At the Stillinger-Weber (force field) level, Cd4Zn3S6Se [#160] (-1% (0001) biaxial strain) shows a volume of 22.6 A^3/atom.

According to HSE06, CdSnPAs [I212121] has a volume of 26.9 A^3/atom.